First-principles data

PBEsol predicts that Ge3Se4(110) surface (space group C2/m, no. 12) (10.7 Å film) has a surface energy of 0.28 J/m2.